Simulation summary

* tetragonal SnInSr2 (P4/mmm): DFT (r2SCAN) interband ε2 (3 eV) 7.7, interband ε2 (5 eV) 3.9
* cubic PdRuHf2 (Fm-3m): DFT (r2SCAN) energy of formation -0.69 eV per atom
* trigonal CrZnCsCl6 (P312): hybrid DFT (HSE06) calculated least direct gap 4.29 eV
* ZrFe6Ge6 (P6/mmm): DFT (r2SCAN) states at the Fermi level 0.19 per eV per atom